First-principles data

## Ba3Pt2InO9 [P63/mmc]
DFT-r2SCAN results
electrons per atom (filled shells, Ba 5p): 5.9
band centre from the Fermi level (filled shells, Ba 5p): -11.41 eV
electrons per atom (filled shells, Pt 5d): 7.5
band centre from the Fermi level (filled shells, Pt 5d): -4.20 eV
electrons per atom (filled shells, In 5s): 0.4
band centre from the Fermi level (filled shells, In 5s): -6.80 eV

## MgHgTe2 [P3m1, no. 156]
r2SCAN+rVV10 results
remark: elastically unstable
density: 6.48 g/cm³

## Y2Sc4Sn3O2 [I4/mmm, no. 139]
DFT-r2SCAN results
net spin moment (with spin-orbit coupling): 0.71 μB per formula unit

## MnFeBr6 [C2/c, no. 15]
r2SCAN+U+rVV10 results
energy above hull: 37 meV/atom
density: 4.43 g/cm³

## LiNi2AtO6 [R3, no. 146]
r2SCAN+U shifted to the HSE06 gap results
refractive index at 589 nm (across c): 2.75
refractive index at 589 nm (along c): 2.67

## ScNi2Al5 [I4/mmm]
DFT-r2SCAN results
interband ε2 (3 eV): 18
interband ε2 (5 eV): 9.4

## Ca3PdP2 [Pnma, no. 62]
r2SCAN shifted to the HSE06 gap results
theoretical onset above band gap: 0.16 eV
onset of direct absorption at 10 per μm: 1.76 eV
direct absorption at 589 nm: 23 per μm
efficiency of an ideal solar cell 0.5 μm thick by direct absorption: 21.0 %

## Ba3SrF8 [I4/mmm, no. 139]
DFT-r2SCAN results
shear modulus: 27.4 GPa
Young's modulus: 72.0 GPa
Poisson ratio: 0.31
density: 4.78 g/cm³
hydrostatic bulk modulus: 63.9 GPa
universal anisotropy index: 0.00